First-principles data

Ba2HfSnS6 (space group Pmn2_1) was studied in DFT-HSE06, where its theoretical E_g (direct) equals 2.201 eV.
Fe5RhPt2 (space group I4/mmm) (+2% biaxial strain in the (001) plane, other dimensions held) was studied in DFT-PBEsol, where its mean nearest-neighbor separation equals 2.637 Å, its minimum first-shell distance around Fe equals 2.637 Å and its longest Fe–X distance (X = first-shell neighbor) equals 2.686 Å.
Within PET-MAD-S 1.6 (machine-learned potential), In7PAs4Sb2 (space group R3m) is found to have a heat of formation of -0.31 eV per atom.
Tl5Br4I (space group C2/m) was studied in DFT-r2SCAN, where its V/N equals 38.4 A^3/atom.
Within MACE-MPA-0 (machine-learned potential), Ca2MgHgP4 (space group I-4m2) is found to have a lowest optical phonon frequency at Γ (imaginary shown as negative) of -351.9 cm⁻¹.
Within SevenNet-0 (machine-learned potential), Y2Ni4AlGe3 (space group P-4m2) (-1.5% axial strain in the [100] direction) is found to have a V/N of 15.9 A^3/atom.
C22H12N2O2S (space group P-1) (P = 0.5 GPa) was studied in rVV10 (remark: without LO-TO splitting), where its highest phonon wavenumber at q = 0 (without LO–TO splitting) equals 3183 cm⁻¹.
Within evGW0@r²SCAN, SrAg2Te2 (space group P-3m1) is found to have a theoretical band-gap energy of 1.82 eV.
LuSe5 (space group Cmcm) ((010) biaxial strain, ε = -3%) was studied in r²SCAN+D3(BJ), where its V/N equals 25.4 A^3/atom.
Zn2In3MnS8 (space group R-3m) was studied in SevenNet-l3i5 (machine-learned potential), where its heat of formation equals -0.60 eV per atom.
Pb2CdS3 (space group I4/mmm) ((110) biaxial strain, ε = +0.5%) was studied in DFT-r2SCAN, where its theoretical band-gap energy equals 0.54 eV.
Within DFT-PBEsol, GdMnRuGe2 (space group I-4m2) ((001) biaxial strain, ε = +3%) is found to have a (001) out-of-plane strain of -2.715 %.